Computed values

* HgZnSSe (P63mc): DFT-HSE06 calculated minimum direct band gap 1.274 eV
* LaGaN2 (P3_121, no. 152): DFT-PBEsol calculated minimum direct band gap 2.844 eV
* SrBiCuS2Se (Cmcm, no. 63), fixed SrYCuS2Se cell: DFT-r2SCAN calculated minimum direct band gap 1.794 eV
* ordered ZnSe0.5S0.5 (Pmc2_1, no. 26): evGW0@r²SCAN calculated minimum direct band gap 3.186 eV, median of the energy distribution of optical transitions 7.408 eV
* In2AlP2As (Cm, no. 8), fixed In2GaP2As cell: evGW0@r²SCAN calculated minimum direct band gap 1.808 eV
* Ca2Ta2O7 (Fd-3m, no. 227), uniaxial strain ∥ [110]: +1%, transverse dimensions constant: DFT-r2SCAN calculated minimum direct band gap 2.690 eV
* NaBaLaBr6 (P3, no. 143): mBEEF calculated minimum direct band gap 3.212 eV
* CH8N4O4S (P-1, no. 2): rVV10 (remark: doubtful: the cell isn't fully relaxed) calculated minimum direct band gap 5.137 eV